compound & system & theory & isotropic on-site force constant of P [eV/Å²] \\
\hline
cubic BN & P substituting for B, defect charge of +2 & HSE06 hybrid DFT & 58.2 \\